- α-cristobalite SiO$_2$(101) surface with 4.9 single silanol groups per nm², O atom (in C4H10AlO3; bonded to 2 O) of the adsorbed product of the step O-AlEt2* + O3 → O-AlEt(OOOEt)* (earlier: AlEt3 monomer binds at O-H and loses Et as C2H6), adsorbed at a surface density of 0.61 × 10¹⁴ per cm²: r²SCAN ΔSCF on r²SCAN+rVV10 geometries (remark: its lab check passed, but had no case like this; the product may have lower forms) ΔBE_initial(O 1s) vs. substrate peak 2.41 eV